DFT results

| formula | space group | functional | formation enthalpy [eV/atom] |
|---|---|---|---|
| monoclinic Ni2RhCu2 | C2/m | r²SCAN | 0.1 |
| Rb2CaCuF6 | P4/mmm | r²SCAN+U | -3.1 |
| orthorhombic TaNbNi | Fddd | r²SCAN | -0.2 |
| monoclinic Y3Al2Sn4 | C2/m | r²SCAN | -0.6 |
| Ag2AuF | P4/mmm | r²SCAN | -0.6 |
| monoclinic ScMgZr4 | P2_1/m | r²SCAN | 0.1 |
| NiPd4Al | Cmmm | r²SCAN | -0.4 |
| tetragonal Ag2MgGaSe4 | I-4 | r²SCAN+rVV10 | -0.6 |
| orthorhombic La3Mg2In3 | Immm | r²SCAN | -0.5 |
| tetragonal LiMgPS4 | I-4 | r²SCAN | -1.0 |
| CaSmCuO3Cl | P4/nmm | r²SCAN+U | -2.7 |
| tetragonal Ru4ZnAl5 | P4/mmm | r²SCAN | -0.6 |
| monoclinic Sc4GeTe2Se | P2/m | r²SCAN | -1.4 |
| orthorhombic Sr2Cu9Al | Cmmm | r²SCAN | -0.1 |
| AgCuAs2O6 | C2/c | r²SCAN | -0.9 |
| trigonal C6H16ClN | P31c | r²SCAN+rVV10 | -0.3 |
| Rb4AgU3S8 | R-3m | r²SCAN+rVV10 | -1.6 |
| tetragonal RbKSrCl4 | I4mm | r²SCAN+rVV10 | -2.5 |
| monoclinic Tl3Sn2TaSe6 | C2/m | r²SCAN+rVV10 | -0.6 |
| rhombohedral CrMn4Co10Ge5 | R-3m | r²SCAN | -0.2 |
| orthorhombic Ni5CuZn2 | Pbam | r²SCAN | -0.1 |
| KRhHfS3 | P21/m | r²SCAN | -1.4 |
| tetragonal Sr2MgPd4P3 | P-4m2 | r²SCAN | -0.9 |
| trigonal CdSb4Se7 | P-3m1 | r²SCAN+rVV10 | -0.3 |